Computed values

We ran GGA-PBEsol on Mg2HgSTe2 (space group Imm2) and found that its volume is 30.0 Å³ per atom.